Relaxed structures from a DFT study of these cases:
- a Si vacancy with added 3 H near the interface of Si4O5N2 on Si(001)
- a Si vacancy near the interface of Si4O5N2 on Si(001)

They can include metastable forms and reference structures, such as a clean host or a free molecule. Learned potentials proposed many of the starting structures, and made any amorphous part.

A periodic cell (H9N22O54Si153, net moment 1 μB), relaxed in r2SCAN:
238
Lattice="11.5491 0 0 0 11.5491 0 -0.5436 -0.5228 28.8671" pbc="T T T"
O 10.911 7.294 0.168
O 0.394 11.345 0.29
O 3.303 11.318 0.314
Si 10.3 11.416 0.491
Si 9.297 3.843 0.566
O 5.145 6.021 0.583
Si 4.569 7.532 0.645
Si 4.945 11.249 0.619
Si 2.196 3.557 0.651
Si 5.197 3.28 0.823
Si 9.465 7.447 1.005
Si 2.269 7.586 1.005
Si 1.845 11.347 1.109
Si 9.558 1.785 1.8
O 5.549 8.067 1.833
Si 5.468 5.234 2.029
Si 1.789 5.524 2.012
Si 9.548 9.58 1.954
Si 5.482 1.451 2.126
Si 1.836 1.821 2.22
Si 9.373 5.513 2.224
Si 5.53 9.659 2.279
Si 1.815 9.42 2.369
Si 7.579 1.713 3.248
Si 11.352 1.852 3.396
Si 7.382 5.603 3.406
Si 11.401 5.555 3.416
Si 7.611 9.649 3.381
Si 3.644 5.556 3.495
Si 11.335 9.452 3.503
Si 3.693 1.717 3.62
Si 3.684 9.561 3.731
Si 7.484 3.641 4.712
Si 7.491 7.606 4.693
Si 7.576 -0.068 4.807
Si 11.377 3.695 4.84
Si 11.351 7.494 4.799
Si 11.36 11.445 4.771
Si 3.692 3.679 4.9
Si 3.692 7.507 4.864
Si 3.636 11.443 5.043
Si 9.405 3.689 6.125
Si 9.401 7.526 6.119
Si 9.472 -0.108 6.177
Si 1.74 3.675 6.221
Si 5.636 3.664 6.199
Si 1.729 7.527 6.175
Si 5.635 7.55 6.173
Si 1.661 11.431 6.245
Si 5.652 11.423 6.212
Si 9.445 1.798 7.545
Si 5.641 5.616 7.535
Si 9.41 5.606 7.5
Si 1.701 9.469 7.523
Si 5.613 9.476 7.538
Si 9.438 9.475 7.488
Si 1.716 1.778 7.603
Si 5.618 1.765 7.583
Si 1.738 5.619 7.562
Si 3.672 1.753 8.913
Si 7.534 1.765 8.925
Si 11.348 1.787 8.937
Si 3.692 5.624 8.901
Si 7.537 5.607 8.916
Si 11.333 5.607 8.889
Si 3.643 9.49 8.855
Si 7.537 9.485 8.891
Si 11.345 9.479 8.884
Si 3.655 7.588 10.235
Si 7.547 7.556 10.232
Si 11.341 7.557 10.221
Si 3.651 -0.173 10.268
Si 7.526 -0.154 10.292
Si 11.35 -0.153 10.278
Si -0.181 3.693 10.288
Si 3.679 3.675 10.259
Si 7.516 3.679 10.272
Si 5.611 7.628 11.55
Si 1.733 -0.152 11.643
Si 5.571 -0.143 11.629
Si 9.432 3.641 11.614
Si 1.767 3.66 11.638
Si 5.591 3.689 11.633
Si 1.703 7.52 11.585
Si 9.453 7.593 11.616
Si 9.446 -0.161 11.672
Si 9.475 5.609 12.845
Si 5.535 5.704 12.852
Si 1.627 9.44 12.938
Si 5.563 1.757 13.016
Si 9.439 1.753 13.048
Si 1.746 5.595 12.964
Si 5.746 9.505 12.992
Si 1.736 1.749 13.056
Si 9.427 9.485 13.069
H 2.798 9.358 13.839
H 4.544 9.351 13.836
Si 7.512 5.771 14.051
Si -0.22 5.431 14.256
Si 3.686 5.728 14.317
Si -0.193 1.7 14.439
Si 7.481 1.722 14.382
Si 3.669 1.836 14.432
Si -0.198 9.403 14.394
Si 7.563 9.624 14.519
Si 7.335 3.851 15.297
H 3.842 10.267 15.294
Si -0.127 7.354 15.538
Si 7.521 7.546 15.597
Si 3.599 3.839 15.737
Si -0.183 -0.25 15.805
Si -0.273 3.599 15.841
Si 3.739 0.045 15.946
Si 3.725 7.39 16.017
Si 7.62 -0.007 16.066
Si 9.067 3.856 16.77
Si 5.627 4.431 16.807
Si 9.482 7.083 16.784
Si 5.798 6.78 16.984
Si 1.653 6.861 16.983
Si 1.711 0.205 17.068
H 1.603 1.698 17.081
Si 1.683 4.357 17.085
Si 5.597 0.002 17.366
N 9.292 5.428 17.426
Si 9.688 -0.04 17.482
O 8.314 2.772 17.825
O 5.374 10.133 18.233
O 1.331 7.84 18.27
O 6.04 3.959 18.362
N 9.763 7.637 18.423
O 10.259 1.116 18.536
N 5.683 1.359 18.5
O 6.31 6.955 18.532
O 9.471 10.239 18.472
O 1.986 3.691 18.565
Si 6.915 2.621 18.66
Si 9.706 6.01 18.96
Si 1.845 -0.045 19.398
Si 9.385 8.94 19.433
O 11.143 5.456 19.472
N 3.564 -0.093 19.642
O 3.411 8.677 19.561
Si 4.429 9.947 19.567
Si 1.804 8.38 19.714
Si 4.549 1.327 19.837
Si 7.15 7.061 19.914
Si 10.867 1.324 20.049
N 1.046 1.491 19.992
N 7.8 8.67 20.032
Si 1.926 3.039 20.055
N 8.495 5.922 20.142
N 1.19 9.996 20.087
O 7.407 2.356 20.17
N 3.488 2.533 20.602
O 1.366 7.107 20.713
O 7.55 -0.291 20.823
Si 0.451 5.709 20.835
O 10.373 9.024 20.772
O 5.409 9.703 20.831
O 10.593 -0.006 20.919
O 10.14 2.505 20.898
O 1.33 4.302 20.988
H 6.152 6.834 20.96
Si 7.014 9.751 21.086
Si -0.11 10.198 21.2
Si 7.049 1.194 21.273
N 5.369 1.164 21.393
Si 9.02 5.644 21.748
N 10.753 5.869 22.043
H 2.896 0.536 22.116
Si 3.876 1.624 22.109
O 8.628 4.156 22.247
Si 9.259 2.673 22.275
O 8.012 1.645 22.492
O 8.104 6.698 22.571
O 7.32 9.277 22.619
O 0.524 10.384 22.691
Si 7.232 7.82 23.328
O 5.645 7.429 23.371
O 10.202 2.451 23.56
O 3.937 2.066 23.677
H 1.254 4.726 23.747
Si 10.963 6.164 23.73
O 10.802 7.75 24.077
Si 1.007 10.897 24.18
H 7.078 4.382 24.338
N 0.865 5.466 24.317
O 3.227 8.093 24.338
O 2.518 -0.067 24.382
O 9.65 5.537 24.471
O 0.064 0.564 24.656
Si 4.708 7.514 24.689
Si 3.577 1.043 24.934
Si 10.491 1.679 24.946
N 7.838 7.752 24.93
N 0.879 9.488 25.136
N 7.11 4.954 25.17
Si 8.385 6.087 25.325
Si 10.905 8.76 25.348
O 4.916 0.277 25.427
O 4.599 6.028 25.373
O 9.79 9.924 25.426
Si 2.198 8.506 25.547
O 9.204 0.933 25.592
N 5.379 8.622 25.822
O 10.992 2.801 25.982
Si 1.352 5.554 25.972
Si 7.059 8.835 26.041
N 7.272 10.557 26.022
O 3.023 1.947 26.156
Si 5.731 5.146 26.166
O 1.813 7.082 26.223
Si 8.899 11.025 26.234
O 2.479 4.473 26.399
Si 5.935 -0.078 26.656
O 10.876 7.922 26.727
O 2.962 9.388 26.654
N 5.096 3.673 26.792
Si 3.402 3.29 27.02
N 0.007 5.264 27.015
N 8.868 6.158 26.951
Si 4.455 9.105 27.172
O 6.496 1.3 27.304
Si -0.395 3.625 27.353
O 6.291 6.037 27.416
Si 10.457 6.517 27.43
O 7.451 8.385 27.559
O 9.226 11.02 27.826
Si 6.081 2.755 27.925
N 5.103 10.54 27.881
Si 7.622 6.798 27.951
O 0.725 2.832 28.195
O 4.373 7.889 28.217
O 9.895 3.607 28.331
O 7.434 3.452 28.47
H 1.205 7.311 28.519
N 3.191 2.99 28.733

A periodic cell (H9N22O54Si153, net moment 1 μB), relaxed in r2SCAN:
238
Lattice="11.5491 0 0 0 11.5491 0 -0.5436 -0.5228 28.8671" pbc="T T T"
O 10.91 7.296 0.164
O 3.302 11.324 0.31
O 0.394 11.35 0.288
Si 10.299 11.418 0.488
Si 2.195 3.559 0.648
Si 9.295 3.844 0.564
O 5.143 6.024 0.581
Si 4.568 7.536 0.643
Si 4.944 11.252 0.616
Si 5.198 3.283 0.822
Si 9.464 7.45 1.002
Si 2.268 7.59 1.002
Si 1.844 11.351 1.106
Si 9.557 1.788 1.798
O 5.548 8.071 1.831
Si 5.468 5.239 2.027
Si 1.788 5.528 2.008
Si 9.548 9.583 1.951
Si 5.482 1.454 2.125
Si 1.835 1.825 2.219
Si 9.372 5.517 2.221
Si 5.529 9.663 2.276
Si 1.815 9.424 2.366
Si 7.579 1.718 3.247
Si 11.351 1.857 3.393
Si 7.382 5.609 3.404
Si 11.4 5.561 3.411
Si 7.611 9.655 3.378
Si 3.643 5.561 3.493
Si 11.335 9.458 3.501
Si 3.693 1.722 3.618
Si 3.683 9.567 3.729
Si 7.485 3.648 4.71
Si 7.492 7.613 4.691
Si 7.577 -0.064 4.806
Si 11.376 3.702 4.835
Si 11.351 7.5 4.796
Si 11.359 11.45 4.769
Si 3.692 3.685 4.899
Si 3.692 7.513 4.861
Si 3.636 11.448 5.042
Si 9.408 3.699 6.123
Si 9.402 7.535 6.117
Si 1.66 -0.111 6.243
Si 9.473 -0.101 6.176
Si 1.738 3.682 6.217
Si 5.638 3.671 6.197
Si 1.728 7.534 6.172
Si 5.635 7.556 6.17
Si 5.653 11.429 6.21
Si 9.446 1.808 7.541
Si 5.643 5.623 7.532
Si 9.413 5.618 7.5
Si 1.701 9.475 7.52
Si 5.615 9.482 7.537
Si 9.442 9.483 7.49
Si 1.712 1.786 7.599
Si 5.618 1.771 7.581
Si 1.736 5.625 7.557
Si 3.669 1.763 8.906
Si 7.537 1.774 8.921
Si 11.346 1.795 8.936
Si 3.69 5.629 8.892
Si 7.54 5.617 8.912
Si 11.336 5.623 8.892
Si 3.644 9.497 8.851
Si 7.539 9.493 8.89
Si 11.351 9.489 8.89
Si -0.193 7.573 10.236
Si 3.661 7.591 10.224
Si 7.558 7.564 10.232
Si 3.653 -0.162 10.258
Si -0.194 -0.144 10.284
Si 7.533 -0.144 10.289
Si -0.186 3.706 10.283
Si 3.677 3.684 10.253
Si 7.515 3.69 10.267
Si 5.615 7.632 11.536
Si 1.748 -0.139 11.649
Si 5.572 -0.126 11.615
Si 9.428 3.647 11.613
Si 1.761 3.675 11.628
Si 5.589 3.702 11.626
Si 1.73 7.541 11.604
Si 9.462 7.599 11.621
Si 9.45 -0.162 11.677
Si 9.47 5.612 12.848
Si 5.532 5.716 12.849
Si 1.654 9.464 12.934
Si 5.556 1.773 13.009
Si 9.433 1.756 13.044
Si 1.742 5.604 12.963
Si 5.685 9.515 12.968
Si 1.732 1.771 13.05
Si 9.423 9.485 13.08
H 4.386 9.385 13.681
Si 7.505 5.772 14.055
Si -0.224 5.43 14.256
Si 3.68 5.748 14.313
Si -0.199 1.698 14.432
Si 7.474 1.721 14.376
Si 3.66 1.911 14.422
Si -0.164 9.4 14.402
Si 7.516 9.615 14.516
H 3.788 10.459 15.062
Si 7.322 3.847 15.294
Si -0.132 7.347 15.545
Si 7.495 7.543 15.606
H 3.608 8.764 15.625
Si 3.588 3.878 15.741
Si -0.189 -0.249 15.803
Si -0.282 3.591 15.837
Si 3.723 0.119 15.905
Si 7.606 -0.014 16.056
Si 3.693 7.353 16.062
Si 9.057 3.851 16.763
Si 5.625 4.425 16.813
Si 9.467 7.08 16.782
Si 1.617 6.811 17.014
Si 5.782 6.758 17
Si 1.704 0.21 17.061
H 1.567 1.7 17.099
Si 1.657 4.343 17.093
Si 5.58 -0.005 17.34
N 9.283 5.422 17.423
Si 9.678 -0.048 17.478
O 8.305 2.759 17.811
O 5.341 10.122 18.198
O 1.305 7.826 18.279
O 6.035 3.942 18.366
N 9.758 7.629 18.421
O 10.249 1.106 18.536
N 5.671 1.343 18.487
O 6.293 6.944 18.548
O 9.464 10.229 18.466
Si 6.909 2.602 18.648
O 1.975 3.67 18.565
Si 9.701 6.002 18.957
Si 1.837 -0.054 19.392
Si 9.38 8.932 19.43
O 11.138 5.448 19.47
O 3.397 8.667 19.548
Si 4.417 9.937 19.547
N 3.556 -0.103 19.634
Si 1.791 8.371 19.715
Si 4.542 1.315 19.829
Si 7.146 7.05 19.919
Si 10.858 1.315 20.048
N 1.037 1.478 19.993
N 7.796 8.659 20.028
Si 1.917 3.025 20.056
N 8.492 5.913 20.142
N 1.182 9.989 20.085
O 7.406 2.335 20.156
N 3.481 2.52 20.599
O 1.363 7.097 20.718
O 7.548 -0.303 20.819
Si 0.445 5.698 20.835
O 10.368 9.017 20.771
O 5.404 9.694 20.804
O 10.58 -0.014 20.918
O 10.134 2.498 20.896
O 1.323 4.291 20.988
H 6.155 6.827 20.972
Si 7.006 9.741 21.076
Si -0.117 10.193 21.199
Si 7.046 1.182 21.266
N 5.365 1.155 21.383
Si 9.017 5.636 21.748
N 10.749 5.86 22.043
H 2.899 0.52 22.113
Si 3.874 1.613 22.103
O 8.621 4.149 22.246
Si 9.253 2.667 22.273
O 8.005 1.638 22.485
O 8.104 6.693 22.57
O 7.304 9.269 22.612
O 0.519 10.382 22.689
Si 7.226 7.813 23.325
O 5.639 7.42 23.37
O 10.195 2.446 23.558
O 3.933 2.06 23.67
H 1.25 4.719 23.75
Si 10.961 6.16 23.729
O 10.8 7.746 24.073
Si 1.004 10.896 24.177
H 7.075 4.379 24.339
N 0.863 5.463 24.316
O 3.223 8.092 24.336
O 2.514 -0.069 24.381
O 9.648 5.534 24.47
O 0.061 0.563 24.654
Si 4.703 7.512 24.688
Si 3.575 1.042 24.931
Si 10.487 1.677 24.945
N 7.834 7.75 24.926
N 0.875 9.486 25.133
N 7.107 4.953 25.17
Si 8.382 6.086 25.323
Si 10.902 8.758 25.344
O 4.914 0.276 25.423
O 4.595 6.028 25.375
O 9.787 9.922 25.422
Si 2.195 8.505 25.544
O 9.202 0.931 25.592
N 5.376 8.622 25.818
O 10.989 2.801 25.98
Si 1.35 5.553 25.971
Si 7.056 8.835 26.036
N 7.27 10.556 26.018
O 3.023 1.947 26.151
Si 5.729 5.146 26.166
O 1.811 7.082 26.221
Si 8.897 11.023 26.232
O 2.477 4.472 26.397
Si 5.933 -0.077 26.652
O 10.873 7.92 26.722
O 2.959 9.387 26.652
N 5.095 3.672 26.791
N 8.866 6.157 26.949
Si 3.401 3.289 27.018
N 0.005 5.264 27.013
Si 4.453 9.106 27.169
O 6.494 1.3 27.3
Si -0.395 3.625 27.351
O 6.289 6.038 27.415
Si 10.455 6.516 27.428
O 7.449 8.386 27.555
O 9.225 11.018 27.824
Si 6.08 2.755 27.923
Si 7.62 6.799 27.949
N 5.101 10.541 27.878
O 0.727 2.832 28.191
O 4.373 7.891 28.214
O 9.896 3.606 28.332
O 7.435 3.453 28.464
H 1.203 7.317 28.516
N 3.192 2.99 28.732

A periodic cell (H9N22O54Si153, charge -1), relaxed in r2SCAN:
238
Lattice="11.5491 0 0 0 11.5491 0 -0.5436 -0.5228 28.8671" pbc="T T T"
O 10.912 7.29 0.161
O 0.394 11.346 0.29
O 3.302 11.318 0.313
Si 10.299 11.415 0.493
Si 9.298 3.84 0.565
O 5.145 6.021 0.585
Si 4.569 7.533 0.646
Si 4.944 11.248 0.62
Si 2.196 3.557 0.652
Si 5.196 3.28 0.824
Si 9.467 7.446 1.001
Si 2.27 7.588 1.008
Si 1.845 11.348 1.111
Si 9.559 1.785 1.803
O 5.553 8.07 1.83
Si 5.468 5.235 2.031
Si 1.79 5.525 2.013
Si 9.549 9.578 1.956
Si 5.482 1.451 2.127
Si 1.836 1.822 2.223
Si 9.374 5.513 2.222
Si 5.53 9.661 2.282
Si 1.815 9.422 2.373
Si 7.579 1.715 3.253
Si 11.352 1.853 3.401
Si 7.384 5.603 3.407
Si 11.401 5.557 3.418
Si 7.612 9.651 3.385
Si 3.644 5.557 3.498
Si 11.336 9.454 3.508
Si 3.693 1.717 3.624
Si 3.684 9.562 3.735
Si 7.485 3.644 4.717
Si 7.492 7.607 4.697
Si 7.577 -0.067 4.813
Si 11.378 3.698 4.843
Si 11.351 7.496 4.804
Si 11.359 11.447 4.778
Si 3.692 3.681 4.905
Si 3.693 7.508 4.868
Si 3.636 11.444 5.048
Si 9.408 3.695 6.13
Si 9.402 7.529 6.126
Si 9.472 -0.103 6.187
Si 1.74 3.678 6.227
Si 5.637 3.667 6.205
Si 1.729 7.529 6.181
Si 5.635 7.551 6.178
Si 5.652 11.425 6.219
Si 1.662 11.434 6.252
Si 5.642 5.619 7.544
Si 9.412 5.612 7.51
Si 1.702 9.47 7.53
Si 5.612 9.477 7.546
Si 9.438 9.478 7.497
Si 1.717 1.782 7.611
Si 5.619 1.768 7.59
Si 9.447 1.807 7.553
Si 1.739 5.621 7.571
Si 3.673 1.758 8.922
Si 7.536 1.775 8.933
Si 11.349 1.795 8.947
Si 3.692 5.628 8.912
Si 7.538 5.612 8.925
Si 11.335 5.613 8.901
Si 3.643 9.491 8.865
Si 7.535 9.486 8.901
Si 11.346 9.481 8.894
Si 3.658 7.591 10.248
Si 7.544 7.558 10.246
Si 11.346 7.561 10.238
Si 3.653 -0.169 10.275
Si 7.529 -0.147 10.294
Si 11.351 -0.149 10.284
Si -0.175 3.701 10.303
Si 3.681 3.68 10.272
Si 7.511 3.688 10.286
Si 1.733 -0.143 11.649
Si 5.577 -0.132 11.631
Si 9.432 3.643 11.622
Si 1.709 7.522 11.606
Si 5.611 7.628 11.571
Si 9.452 7.589 11.626
Si 9.446 -0.168 11.678
Si 1.772 3.679 11.658
Si 5.588 3.713 11.654
Si 9.469 5.606 12.86
Si 5.499 5.719 12.897
Si 1.632 9.452 12.946
Si 9.441 1.747 13.049
Si 5.563 1.769 13.019
Si 1.776 5.607 13.003
Si 5.738 9.52 12.996
Si 1.744 1.76 13.062
Si 9.421 9.478 13.082
H 4.523 9.367 13.819
H 2.794 9.368 13.859
Si 7.502 5.77 14.063
Si -0.216 5.431 14.259
Si -0.192 1.697 14.44
Si 7.485 1.721 14.38
Si 3.674 1.886 14.44
Si 3.68 5.827 14.419
Si -0.196 9.38 14.398
Si 7.552 9.597 14.53
H 3.862 10.316 15.232
Si 7.325 3.843 15.304
Si -0.095 7.338 15.56
Si 7.487 7.525 15.631
Si 3.601 3.874 15.739
Si -0.178 -0.264 15.796
Si -0.26 3.594 15.845
Si 3.75 0.075 15.914
Si 3.721 7.69 15.939
Si 7.619 -0.017 16.057
Si 9.072 3.848 16.759
Si 5.626 4.439 16.813
Si 9.485 7.077 16.768
Si 1.759 6.862 16.947
Si 1.723 0.196 17.047
Si 5.69 6.784 16.975
H 1.588 1.686 17.082
Si 1.688 4.38 17.09
Si 5.594 0.004 17.353
N 9.294 5.419 17.416
Si 9.69 -0.05 17.47
O 8.32 2.766 17.823
O 5.376 10.141 18.231
O 1.348 7.801 18.263
O 6.047 3.959 18.374
N 9.767 7.628 18.416
O 10.259 1.103 18.534
N 5.685 1.355 18.498
O 6.277 6.952 18.524
O 9.471 10.233 18.468
O 1.989 3.676 18.564
Si 6.918 2.62 18.651
Si 9.704 6.002 18.946
Si 1.846 -0.056 19.376
Si 9.383 8.928 19.42
O 11.131 5.438 19.474
N 3.562 -0.098 19.642
O 3.413 8.672 19.574
Si 4.428 9.942 19.557
Si 1.805 8.363 19.693
Si 4.549 1.321 19.828
Si 7.133 7.053 19.884
Si 10.871 1.313 20.041
N 1.047 1.479 19.988
Si 1.925 3.03 20.047
N 7.797 8.66 20.019
N 8.488 5.918 20.13
N 1.186 9.984 20.068
O 7.413 2.346 20.165
N 3.486 2.524 20.605
O 1.36 7.1 20.714
O 7.556 -0.3 20.822
Si 0.449 5.7 20.824
O 10.366 9.018 20.769
O 5.409 9.701 20.825
O 10.597 -0.013 20.922
O 10.145 2.494 20.896
O 1.328 4.293 20.989
H 6.16 6.831 20.957
Si 7.014 9.741 21.069
Si -0.108 10.186 21.181
Si 7.05 1.186 21.263
N 5.371 1.157 21.389
Si 9.015 5.636 21.729
N 10.748 5.861 22.038
H 2.902 0.521 22.118
Si 3.877 1.614 22.099
O 8.627 4.15 22.24
Si 9.257 2.666 22.264
O 8.011 1.637 22.487
O 8.106 6.678 22.579
O 7.319 9.265 22.608
O 0.529 10.368 22.68
Si 7.232 7.811 23.315
O 5.643 7.421 23.371
O 10.194 2.449 23.558
O 3.934 2.058 23.672
H 1.287 4.76 23.72
Si 10.958 6.157 23.719
O 10.794 7.743 24.072
Si 1.005 10.887 24.164
H 7.073 4.388 24.329
N 0.861 5.461 24.313
O 3.226 8.087 24.338
O 2.514 -0.075 24.385
O 9.656 5.529 24.479
O 0.059 0.553 24.643
Si 4.707 7.51 24.686
Si 3.575 1.038 24.927
Si 10.49 1.671 24.937
N 7.834 7.748 24.924
N 0.877 9.48 25.13
N 7.11 4.949 25.168
Si 8.384 6.086 25.318
Si 10.903 8.753 25.341
O 4.914 0.271 25.424
O 4.599 6.026 25.374
O 9.788 9.916 25.428
Si 2.195 8.5 25.544
O 9.206 0.926 25.592
N 5.377 8.62 25.819
O 10.997 2.786 25.98
Si 1.349 5.548 25.965
Si 7.058 8.831 26.033
N 7.271 10.554 26.021
O 3.027 1.941 26.154
Si 5.733 5.142 26.165
O 1.814 7.075 26.222
Si 8.899 11.02 26.234
O 2.477 4.468 26.394
Si 5.932 -0.082 26.654
O 10.877 7.915 26.72
O 2.958 9.381 26.653
N 5.096 3.67 26.791
N 8.865 6.155 26.946
Si 3.401 3.286 27.017
N 0.004 5.257 27.008
Si 4.453 9.101 27.17
O 6.491 1.296 27.303
Si -0.395 3.618 27.348
O 6.291 6.032 27.416
Si 10.456 6.511 27.424
O 7.449 8.382 27.553
O 9.225 11.017 27.827
Si 6.078 2.752 27.926
Si 7.622 6.796 27.948
N 5.1 10.537 27.879
O 0.725 2.831 28.195
O 4.373 7.885 28.214
O 9.892 3.599 28.324
O 7.434 3.447 28.468
H 1.207 7.312 28.521
N 3.191 2.989 28.731

A periodic cell (H9N22O54Si153, charge -1), relaxed in r2SCAN:
238
Lattice="11.5491 0 0 0 11.5491 0 -0.5436 -0.5228 28.8671" pbc="T T T"
O 10.903 7.288 0.153
O 0.394 11.342 0.287
O 3.3 11.313 0.312
Si 10.299 11.414 0.49
Si 9.292 3.84 0.565
O 5.145 6.017 0.581
Si 4.568 7.528 0.642
Si 4.943 11.245 0.62
Si 2.189 3.556 0.653
Si 5.189 3.28 0.82
Si 9.46 7.443 0.998
Si 2.269 7.577 1.012
Si 1.843 11.342 1.111
Si 9.56 1.782 1.802
O 5.559 8.067 1.817
Si 5.467 5.231 2.03
Si 1.786 5.517 2.025
Si 9.549 9.574 1.953
Si 5.481 1.45 2.122
Si 1.836 1.817 2.223
Si 9.372 5.511 2.224
Si 5.532 9.655 2.279
Si 1.815 9.415 2.372
Si 7.578 1.708 3.25
Si 11.353 1.845 3.403
Si 11.395 5.545 3.432
Si 7.383 5.596 3.41
Si 7.612 9.643 3.383
Si 3.647 5.549 3.503
Si 11.335 9.443 3.507
Si 3.695 1.71 3.623
Si 3.688 9.553 3.732
Si 7.486 3.634 4.718
Si 7.492 7.601 4.699
Si 7.578 -0.075 4.81
Si 11.349 7.489 4.812
Si 11.361 11.435 4.778
Si 3.701 3.671 4.909
Si 11.375 3.681 4.859
Si 3.697 7.502 4.871
Si 3.644 11.434 5.045
Si 9.398 3.673 6.146
Si 9.397 7.523 6.133
Si 1.751 3.663 6.233
Si 5.645 3.652 6.213
Si 1.734 7.521 6.184
Si 5.639 7.544 6.184
Si 1.669 11.42 6.247
Si 5.658 11.412 6.221
Si 9.472 11.432 6.184
Si 5.654 5.608 7.545
Si 9.408 5.601 7.512
Si 1.711 9.463 7.533
Si 9.427 9.475 7.507
Si 5.631 1.749 7.599
Si 1.736 1.76 7.613
Si 9.431 1.775 7.57
Si 1.752 5.611 7.571
Si 5.617 9.468 7.556
Si 3.693 1.723 8.934
Si 11.356 1.788 8.927
Si 3.709 5.618 8.912
Si 7.543 5.603 8.939
Si 11.341 5.609 8.888
Si 3.649 9.481 8.876
Si 7.53 9.476 8.927
Si 11.347 9.485 8.885
Si 7.525 1.709 8.976
Si 11.348 7.562 10.217
Si 11.341 -0.14 10.272
Si -0.159 3.693 10.281
Si 3.704 3.659 10.255
Si 7.535 3.656 10.27
Si 3.689 7.579 10.255
Si 7.535 7.552 10.271
Si 3.678 11.353 10.312
Si 7.456 11.34 10.394
Si 1.727 -0.127 11.625
Si 5.618 3.639 11.625
Si 9.458 3.629 11.606
Si 1.79 3.681 11.63
Si 1.716 7.532 11.569
Si 5.617 7.648 11.623
Si 9.47 7.592 11.62
Si 9.447 -0.174 11.675
Si 5.505 11.235 11.819
Si 9.519 5.596 12.834
Si 5.559 5.661 12.818
Si 1.702 9.466 12.905
Si 5.554 1.721 13.031
Si 9.443 1.744 13.044
Si 1.759 1.778 13.048
Si 1.815 5.62 12.955
Si 9.478 9.484 13.077
Si 5.516 9.326 13.328
H 2.998 9.428 13.642
Si 7.546 5.757 14.012
Si -0.161 5.425 14.236
Si 3.757 5.896 14.312
Si -0.177 1.695 14.416
Si 7.485 1.725 14.384
Si 3.674 1.997 14.448
Si -0.111 9.407 14.383
Si 7.589 9.609 14.492
H 3.91 10.532 15.012
Si 7.328 3.861 15.289
Si -0.019 7.351 15.515
Si 7.652 7.536 15.545
Si 4.098 8.021 15.473
Si 3.6 4.006 15.733
Si -0.158 -0.249 15.791
Si -0.265 3.582 15.82
Si 3.761 0.167 15.891
Si 7.641 -0.02 16.051
Si 9.075 3.859 16.744
Si 9.576 7.074 16.746
Si 5.646 4.525 16.8
Si 5.836 6.876 16.832
H 3.091 6.976 16.856
Si 1.737 0.207 17.044
H 1.587 1.696 17.1
Si 1.651 4.339 17.097
Si 1.603 6.781 17.077
Si 5.606 0.034 17.33
N 9.349 5.424 17.398
Si 9.701 -0.033 17.46
O 8.318 2.796 17.82
O 5.371 10.171 18.204
O 1.276 7.843 18.294
O 6.054 4.015 18.354
O 6.305 7.059 18.43
N 9.787 7.638 18.398
O 10.265 1.123 18.526
N 5.678 1.393 18.481
O 9.512 10.246 18.459
Si 6.909 2.661 18.639
O 1.991 3.66 18.566
Si 9.713 6.014 18.934
Si 1.85 -0.041 19.379
Si 9.405 8.941 19.403
O 11.143 5.46 19.472
O 3.403 8.689 19.534
Si 4.429 9.957 19.529
N 3.567 -0.083 19.633
Si 1.799 8.389 19.716
Si 4.551 1.338 19.819
Si 7.135 7.09 19.817
Si 10.868 1.324 20.037
N 1.046 1.484 19.995
N 7.816 8.684 19.998
Si 1.923 3.033 20.058
N 8.482 5.938 20.098
N 1.196 10.007 20.088
O 7.399 2.377 20.153
N 3.485 2.533 20.608
O 1.376 7.11 20.725
O 7.555 -0.281 20.8
Si 0.45 5.714 20.831
O 10.38 9.024 20.759
O 5.415 9.703 20.79
O 10.586 -0.001 20.916
O 10.146 2.509 20.89
H 6.14 6.849 20.865
O 1.326 4.303 20.989
Si 7.02 9.757 21.046
Si 7.051 1.205 21.245
Si -0.112 10.204 21.187
N 5.373 1.167 21.378
Si 9.001 5.657 21.705
N 10.737 5.88 22.027
H 2.913 0.515 22.112
Si 3.881 1.614 22.096
O 8.623 4.167 22.215
Si 9.255 2.684 22.256
O 8.01 1.653 22.47
O 8.083 6.694 22.548
O 7.31 9.279 22.587
O 0.513 10.382 22.686
Si 7.22 7.825 23.298
O 5.63 7.437 23.356
O 10.183 2.464 23.556
O 3.935 2.059 23.668
H 1.249 4.74 23.724
Si 10.945 6.167 23.711
O 10.789 7.752 24.069
Si 0.995 10.899 24.169
H 7.059 4.396 24.318
N 0.848 5.466 24.303
O 3.217 8.096 24.33
O 2.505 -0.065 24.381
O 9.637 5.539 24.458
O 0.05 0.568 24.641
Si 4.699 7.518 24.677
Si 3.57 1.043 24.925
Si 10.478 1.684 24.935
N 7.824 7.757 24.906
N 0.869 9.491 25.131
N 7.098 4.957 25.158
Si 8.371 6.094 25.306
Si 10.896 8.761 25.339
O 4.905 0.272 25.424
O 4.591 6.032 25.362
O 9.781 9.925 25.422
Si 2.188 8.507 25.539
O 9.196 0.934 25.587
N 5.37 8.623 25.813
O 10.987 2.797 25.978
Si 1.339 5.553 25.957
Si 7.051 8.836 26.024
N 7.265 10.559 26.016
O 3.018 1.949 26.147
Si 5.722 5.148 26.157
O 1.802 7.081 26.21
Si 8.892 11.027 26.232
O 2.468 4.473 26.386
O 2.953 9.385 26.648
Si 5.925 -0.079 26.652
O 10.869 7.922 26.717
N 5.088 3.676 26.786
N 8.857 6.162 26.933
Si 3.393 3.292 27.014
N -0.004 5.263 27.001
Si 4.447 9.101 27.167
O 6.483 1.301 27.297
Si -0.403 3.625 27.348
O 6.283 6.038 27.406
Si 10.447 6.515 27.416
O 7.445 8.385 27.542
O 9.224 11.02 27.823
Si 6.07 2.756 27.923
Si 7.616 6.798 27.941
N 5.097 10.535 27.877
O 0.715 2.838 28.196
O 4.362 7.881 28.206
O 9.881 3.609 28.319
O 7.426 3.447 28.47
H 1.204 7.294 28.524
N 3.182 2.992 28.727
